With DFT-LDA, we obtain for a 4-layer stack of InSe in AbbA BccB AbbA BccB stacking (sites lettered from the bottom, anions in capitals, doped by two symmetric gates, carriers at 300 K, atoms held fixed) (remark: not checked against measurements) a share of the conduction electrons in layer 1 from the bottom at n2D = 0.3×10¹³ cm⁻² of 0.23, a share of the conduction electrons in layer 2 from the bottom at n2D = 0.3×10¹³ cm⁻² of 0.28, a share of the conduction electrons in layer 3 from the bottom at n2D = 0.3×10¹³ cm⁻² of 0.26, a share of the conduction electrons in layer 4 from the bottom at n2D = 0.3×10¹³ cm⁻² of 0.23, a share of the conduction electrons in layer 1 from the bottom at n2D = 1×10¹³ cm⁻² of 0.23 and a share of the conduction electrons in layer 2 from the bottom at n2D = 1×10¹³ cm⁻² of 0.28.
Calculations on an AP-stacked MoS2/WS2 vdW heterobilayer (bottom → top, AbA BaB) (stacking read from the bottom up, capitals denote anions, lattice-matched by strain, electrostatically doped in a symmetric double-gate geometry, carrier temperature 300 K, ions clamped) with DFT-LDA (remark: not checked against measurements) yield a share of the conduction electrons in layer 1 from the bottom at n2D = 0.3×10¹³ cm⁻² of 0.71, a share of the conduction electrons in layer 2 from the bottom at n2D = 0.3×10¹³ cm⁻² of 0.29, a share of the conduction electrons in layer 1 from the bottom at n2D = 1×10¹³ cm⁻² of 0.70, a share of the conduction electrons in layer 2 from the bottom at n2D = 1×10¹³ cm⁻² of 0.30, a share of the conduction electrons in layer 1 from the bottom at n2D = 3×10¹³ cm⁻² of 0.67 and a share of the conduction electrons in layer 2 from the bottom at n2D = 3×10¹³ cm⁻² of 0.33.
With DFT-LDA, we obtain for AbC AcB-stacked antiparallel bilayer HfS2 (site letters run upward, cations lowercase and anions uppercase, doped between two symmetric gate electrodes, Fermi statistics at 300 K, nuclei fixed) (remark: not checked against measurements) a share of the conduction electrons in layer 1 from the bottom at n2D = 0.3×10¹³ cm⁻² of 0.22, a share of the conduction electrons in layer 2 from the bottom at n2D = 0.3×10¹³ cm⁻² of 0.78, a share of the conduction electrons in layer 1 from the bottom at n2D = 1×10¹³ cm⁻² of 0.32, a share of the conduction electrons in layer 2 from the bottom at n2D = 1×10¹³ cm⁻² of 0.68, a share of the conduction electrons in layer 1 from the bottom at n2D = 3×10¹³ cm⁻² of 0.42 and a share of the conduction electrons in layer 2 from the bottom at n2D = 3×10¹³ cm⁻² of 0.58.